Simulation summary

ωB97M-V//ωB97X-D3(BJ) predicts that loss of Cl⁻ from gaseous MoO2Cl2⁻ to give MoO2Cl (remark: not checked against measurements) has a ΔE_diss(0 K) of 3.30 eV.